DFT results

1. 4H-silicon carbide, N–H defect pair (Nᵢ–Hᵢ), 4H polytype, charge +1, spin 1/2, about Cs symmetry, nucleus: C with 4 Si at 1.84 to 1.91 Å, 2.7 Å from the atom with the most spin, mean of 2 alike: HSE06 isotropic ¹³C hyperfine coupling a 15.1 MHz, axial ¹³C hyperfine coupling b (A∥ = a + 2b) 3.23 MHz, net spin on the atom (in its Voronoi cell) 0.028 electrons, net s spin on the atom (in its PAW sphere) 0.003 electrons, net p spin on the atom (in its PAW sphere) 0.015 electrons